Computed values

monolayer CuScP2Se6 in the CuInP2S6 structure, in a form with no polar shift, on the polar form's lattice
functional: HSE06 on r²SCAN+rVV10 geometries
remark: not checked against measurements
total energy referenced to the polar configuration: 55.49 meV per 10-atom cell

hydroxylated m-HfO2(-111) with 2.3 terminal OH, 2.3 bridging OH and 2.3 H2O per nm², Cl atom (in Cl3Si; bonded to Si, and to Hf of the surface; one of 2 alike) of reacted SiCl4 (split into Cl3Si (on Hf and O) and Cl (with no bond to the surface)), coverage 0.76 per nm²
functional: PBEsol ΔSCF on r²SCAN+rVV10 geometries
remark: its lab check passed, but had no case like this; other products may be lower
Cl 2p3/2 BE (vs. E_vac of the adsorbate-free surface, one-point calibration to experiment): 204.10 eV

lone Cr ad-atom on Ir(100)
functional: DFT-PBEsol
remark: the same calculation in r2SCAN+rVV10 missed its lab check on barriers; functionals disagree on its spin
hopping barrier along the easiest diffusion direction: 0.886 eV

anatase TiO2 with 1 Ga for Ti and 1 V for Ti in 16 formula units, lowest arrangement found, stress-free
functional: HSE06 on r²SCAN+rVV10 geometries
remark: the same calculation in r2SCAN+rVV10 missed its lab check; these methods wrongly put other TiO2 phases below rutile
E − E_rutile: -65.9 meV per formula unit

2H-MoSe2, point defect Ti_{i}, with the pure elements as reservoirs
functional: rev-vdW-DF2 with HSE06 band edges
remark: a lower state may be missing; not checked against measurements
formation energy for E_F in the middle of the band gap: 1.56 eV
thermodynamically stable charge state at E_F = E_VBM + E_g/2: 2 e

zinc-blende AlAs [#216], zinc hopping between interstitial positions, path: the lowest for long-range travel, charge 0
functional: DFT-r2SCAN
remark: a rival form or path lies close; not checked against measurements
migration volume (positive if pressure raises the barrier): 3.1 Å³
rate of change of the diffusion barrier with equibiaxial tensile strain in the (001) plane: -15 meV/%
smallest signed change in migration barrier per unit tensile strain over all orientations, uniaxial stress along [110]: -48 meV/%
(∂E_m/∂ε)_max over orientations, uniaxial stress along [110], tension positive: 33 meV/%

amorphous oxide of In and Ga in the atomic ratio 2:1, O atom (bonded to 3 In at 2.07 to 2.24 Å), defect-free, quenched sample 8
functional: HSE06 on r²SCAN geometries
remark: such values missed their lab check; a learned potential made the glass
¹⁷O C_Q: -4.18 MHz

MoN [Pnma], Bi migration by the vacancy mechanism, on Mo's site, paired with a vacancy of Mo, axes b < c < a
functional: optB86b-vdW on r²SCAN geometries
remark: not checked against measurements; the perfect host can distort, which makes this less sure; a structure wasn't relaxed in its final electronic state
vacancy–solute binding energy, positive for attraction: 1.23 eV

the gas-phase dissociative ionization e⁻ + MoCl5(NH2) → MoCl5 + NH2⁺ + 2 e⁻
functional: CCSD(T)//ωB97X-D3(BJ)
remark: not checked against measurements; some of this molecule's thresholds have a large triples correction
thermochemical threshold E_th(0 K): 12.74 eV

β-Ga2O3, Zn_{Ga}–Si_{Ga}, charge 0, on the Ga site with 4 O at 1.84 to 1.87 Å, atom: O with 1 Si at 1.62 Å, 1 Ga at 1.97 Å and 1 Zn at 1.99 Å, 1.6 Å from the defect
functional: r²SCAN ΔSCF
remark: such values missed their lab check
ΔE_B(O 1s) relative to the same site in the perfect lattice: 0.24 eV
O 1s core-level shift with respect to the site-averaged pristine bulk value: 0.36 eV
initial-state contribution to the O 1s core-level shift relative to the same site in the perfect crystal: -0.07 eV
final-state term of the O 1s CLS (referenced to the equivalent site in the defect-free bulk): 0.31 eV

β-Si3N4 [P63/m], Hf on Si's site next to O on N's site, charge 0, spin 1/2, on the N site with 3 Si at a mean 1.73 Å, about Cs symmetry, nucleus: Si with 4 N at 1.66 to 1.76 Å, 3.05 Å from the atom with the most spin, mean of 2 alike
functional: PBEsol on HSE06 geometries
remark: this charge is never the stable one
spin-up minus spin-down electron count in the atom's Voronoi cell: 0.014 electrons

NaCl [#225], cleavage fracture on (210) planes, cut between atomic planes 1.25 Å apart, with Na and Cl outermost on both sides
functional: PBEsol on rescaled r²SCAN geometries
remark: not checked against measurements; may be a few % off, from the grid
maximum traction under rigid separation (estimated at the r2SCAN peak-traction opening): 3.68 GPa